Computed values

Compound  Symmetry  Case  Functional  Result
TiAu4Zn3  P4/mmm  -  AM05  DOS near E_F (about ±0.2 eV) 0.481 states/eV per atom
YAgSn2S4  P2/m  -  LDA  average volume per atom 21.6 Å³/atom
Mg3MoP4  Pmn21  +1% uniaxial strain along [100]  B1WC  calculated band gap E_g 1.41 eV
BaRh3Ga2  P6/mmm  -  r2SCAN  formation energy from the elements -0.67 eV atom⁻¹